Simulation summary

Compound  Space group  System  Method  Remark  Result
hexagonal Zr6ZnBiSb  P-6  -  r2SCAN  -  N(E) within ~0.4 eV of EF 0.626 states/eV per atom; alloy formation enthalpy from the P-62m parent compounds Zr6ZnSb2 and Zr6ZnBi2 -0.019 meV per atom
cubic Sc3SiC  Pm-3m  substitutional Sn impurity at the Si site, 1-in-8 replacement  HSE06  -  N(E) within ~0.4 eV of EF 0.361 states/eV per atom
PdAsO4  I41md  -  r2SCAN  -  N(E) within ~0.4 eV of EF 0.326 states/eV per atom
rhombohedral Ti3GaO6  R3  -  PBEsol  doubtful: two programs disagree under PBEsol  N(E) within ~0.4 eV of EF 0.523 states/eV per atom; spin polarisation near the Fermi level 27.84 %; highest spin moment of any atom 0.593 μ_B
tetragonal La2MnIr3P4  P-4m2  neutral missing P atom (site 1 of 3), calculated in a cell of 30 atoms  HSE06  -  N(E) within ~0.4 eV of EF 0.330 states/eV per atom; spin polarisation near the Fermi level 9.62 %; total magnetization of the cell 12.45 μ_B; highest spin moment of any atom 4.084 μ_B
monoclinic CaGe2P2  C2/m  -  optB88-vdW  -  N(E) within ~0.4 eV of EF 0.101 states/eV per atom
trigonal Hf3TaSe8  P-3m1  neutral interstitial Ta, calculated in a cell of 36 atoms  rev-vdW-DF2  -  N(E) within ~0.4 eV of EF 0.382 states/eV per atom
rhombohedral Hf3NbCo8  R3m  -  r2SCAN  -  N(E) within ~0.4 eV of EF 0.895 states/eV per atom; spin polarisation near the Fermi level -6.20 %; highest spin moment of any atom 1.439 μ_B